Formula & Symmetry & Method & Lowest optical-branch frequency at the BZ center (negative for an imaginary mode) [cm⁻¹] & Mean high-frequency relative permittivity & Orientationally averaged refractive index in the long-wavelength limit \\
\hline
Ca$_{2}$Zn$_{3}$STe$_{4}$ & R3m & r²SCAN & 16.92 & 6.060 & 2.462 \\